Computed values

C₆H₆S₆ (space group P2₁/c), +2.4% strain applied along the [010] axis
functional: r²SCAN+D4
computed smallest direct gap: 2.570 eV

ordered Hf₀.₅Ti₀.₅Si₂C₃ (space group Cm)
functional: MACE-MPA-0 (machine-learned potential)
shear modulus (Hill average): 62.69 GPa
Young's modulus (Hill average): 166.4 GPa
Poisson's ratio (Hill average): 0.327
longitudinal speed of sound in a polycrystal: 7.121 km/s
transverse speed of sound in a polycrystal: 3.611 km/s
elastic Debye temperature: 529.0 K

Ti₅Pb₃ (space group P6₃/mcm)
functional: r²SCAN
computed band gap: 0.00 eV

ordered SnS₀.₅Se₀.₅Te (space group C2), C2 ordering, 50% unlike pairs
functional: DFT-LDA
computed band gap: 0.53 eV

Ta5WRu6 (space group Immm)
functional: HSEsol
density of states within about 0.4 eV of the Fermi level: 0.390 states/eV per atom

ordered Sr₀.₅Ca₀.₅PdAl₂Si (space group C2)
functional: PET-OMAD-S (machine-learned potential)
lowest optical phonon at the zone centre (negative if imaginary): 74.73 cm⁻¹

Co₆PtNi (space group C2/m)
functional: HSE
net magnetic moment: 1.63 μB per atom

PbZn₂SnSe₄ (space group Pmmm)
functional: DFT-LDA
computed band gap: 0.00 eV

Zr3Au2In (space group P4/mmm), +1% uniaxial strain along [001]
functional: r²SCAN
remark: doubtful
energy relative to the unstrained cell: 0.786 meV/atom

Fe₂Ni (space group P3̄m1), (112̄0) in-plane biaxial strain of -2%
functional: PET-OMat-S (machine-learned potential)
energy relative to the unstrained cell: 9.628 meV/atom
mean in-plane stress, positive in tension: -7.082 GPa

Ag₃AuO₆ (space group P1)
functional: GGA-PBEsol
remark: doubtful: two programs disagree under PBEsol
formation energy: -0.11 eV per atom

MgScRhPt (space group P4/nmm)
functional: HSE12s
density of states within about 0.4 eV of the Fermi level: 0.306 states/eV per atom

Ti₂Ir₄Ni₂B (space group I4/mmm)
functional: GGA-PBEsol
density of states within about 0.2 eV of the Fermi level: 0.626 states/eV per atom
shear modulus (Hill average): 108.0 GPa
Young's modulus (Hill average): 286.6 GPa
elastic constant C11: 487.9 GPa
elastic constant C12: 184.9 GPa
elastic constant C13: 190.6 GPa

Mg₂AlSi₂ (space group Immm), +1.6% strain applied along the [010] axis
functional: r²SCAN
longest distance from Al to its first shell of neighbours: 2.567 Å
mean transverse strain: -0.329 %

Cs2CuAuCl2Br4 (space group I4/mmm)
functional: PBE0
computed smallest direct gap: 1.923 eV

fcc Ar (space group Fm-3m)
functional: r²SCAN+D3(BJ)
mean electron effective mass: 0.57 electron masses
experiment: electron mass = 0.5 m_e (solid, from Wannier series of Xe impurity, impurity exciton spectra)